DFT results

Compound; Space group; System; experimental value; Functional; Remark; Result
GaTlSSe; P3m1, no. 156; Sb(Se) center (next to 3 Ga), 1 out of 8; -; PBE+D3(BJ); -; theoretical gap between filled and empty levels 0.000 eV
indium metal; I-43d, no. 220; (001) slab, thickness t = 3.9 Å; In (I4/mmm): mean surface energy = 0.63 J/m² (generally measured just below melting point); PET-OMat-S (machine-learned potential); -; surface energy 0.39 J/m²
AlScYN3; P3m1, no. 156; O(N) center (next to 3 Al and 3 Sc), 1 out of 12; -; SevenNet-l3i5 (machine-learned potential); -; substitution energy -2.61 eV
SnGeSe2; Pmc21; neutral Sn vacancy, 32-atom cell, from the pure elements; -; PET-OMAD-S (machine-learned potential); doubtful: it includes the strain energy of another functional's geometry; formation energy 1.69 eV